Calculated properties

Compound, Symmetry, System, Theory, Net moment [μB per atom]
monoclinic Ga9Mn3Y, No. 12, -1.5% uniaxial strain along [001], HSE06, 0.71
monoclinic Co6IrPtSi4, No. 6, +1% biaxial strain in the (001) plane, LDA, 0.15
tetragonal MnPt7, No. 139, +0.5% uniaxial strain along [110], PBEsol, 0.55
cubic GaMnRuZn, No. 216, spins parallel, WC, 0.81